{"formula": "amorphous In-Ga-O with In:Ga = 1:5", "case": "Ga atom (neighbours O at 1.82, 1.82, 1.87 and 1.87 Å; nearest metal Ga at 2.88 Å; 3.35 Å from the defect) at interstitial H (charge +1; as a hydroxyl; nearest metals Ga at 2.5 Å, Ga at 2.6 Å, In at 2.7 Å, Ga at 3.2 Å and Ga at 3.4 Å)", "xc": "r2SCAN ΔSCF", "remark": "not checked against measurements; a learned potential made the glass; includes a lasting rearrangement of the glass; without the cell's charged background, about 0.2 eV higher per unit of positive charge", "core-level Ga 2p binding-energy shift (relative to its element's mean in the defect-free film) [eV]": 0.20}
{"formula": "SiO2 on GaN(1-100)", "case": "Ga atom (bonded to 3 N at 1.86 to 1.88 Å; 0.0 Å from the defect's centre; 1.0 Å into the GaN from the interface) at a Ga dangling bond (backed by three N) (charge +1; 1.0 Å into the GaN from the interface) in a stack", "xc": "HSE06 ΔSCF", "remark": "atoms' shifts narrowly missed their lab check; one small model of the interface", "core-level Ga 2p binding-energy shift (relative to the mean line inside the GaN without the defect) [eV]": 1.75}